Computed values

Crystal	Case	Method	Remark	Result
NH<sub>2</sub>/NH-terminated amorphous Si<sub>3</sub>N<sub>4</sub> (4.3 NH<sub>2</sub>/nm², 4.3 NH/nm²)	tricarbonyl(1,3-cyclohexadiene)ruthenium adsorbed on a full inhibitor layer of butanal (bound by butanal → C4H8O*; 0.9 per nm²), A = 1.16 nm² per cell	transition-state theory on HSE06-D3(BJ)//r2SCAN+rVV10	not checked against measurements; one patch of a glass that a learned potential made; the slab has a lower form; with estimated vibrations	Arrhenius E<sub>a</sub> for molecular desorption at 250 °C 0.79 eV; log10 of the rate constant for non-dissociative desorption in s⁻¹ at 150 °C 8.6; log10 of the rate constant for non-dissociative desorption in s⁻¹ at 250 °C 10.5; log10 of the rate constant for non-dissociative desorption in s⁻¹ at 350 °C 11.7
the gas-phase dissociative ionization e⁻ + AlMe2(acac) → AlMe(acac) + CH3⁺ + 2 e⁻	acac: acetylacetonato	ωB97M-V//ωB97X-D3(BJ)	not checked against measurements	thermodynamic threshold energy at 0 K 13.63 eV